Calculated properties

Cu2TiF8 [C2/m] was studied in r2SCAN and HSE06, where its static dielectric constant κ equals 8.2.
Within r2SCAN and r2SCAN+rVV10, BeMgTe2 [I-42d] is found to have a static dielectric constant κ of 8.1.
Within r2SCAN and HSE06, CuEr2Ge4O12 [P-1] is found to have a static dielectric constant κ of 8.2.
RbVCl3 [P63/mmc] was studied in r2SCAN+U+rVV10 and HSE06, where its static dielectric constant κ equals 6.8.
Within r2SCAN, RbBS3 [P2_1/c] is found to have a static dielectric constant κ of 7.0.
VScY2O6 [R3] was studied in r2SCAN+U and HSE06, where its static dielectric constant κ equals 19.1.
Within r2SCAN+U and HSE06, NiEr2BaO5 [Immm] is found to have a static dielectric constant κ of 20.5.
SnCrSbO6 [P4_2nm] was studied in r2SCAN+U and HSE06, where its static dielectric constant κ equals 10.5.